Calculated properties

| Crystal | Case | Theory | H-H distance at the transition state (a bond that the reaction forms) [Å] | Al-H distance at the transition state (a bond that the reaction breaks) [Å] | As-H distance at the transition state (a bond that the reaction breaks) [Å] | Lower bound on the transition state's imaginary frequency [cm-1] |
|---|---|---|---|---|---|---|
| otherwise clean AlAs(110) | reaction H* + H* → H2(g) (recombinative desorption) at two bonded surface atoms (Al-H and As-H), 1.36 nm² cell | r²SCAN+rVV10 | 1.26 | 1.65 | 1.74 | 841 |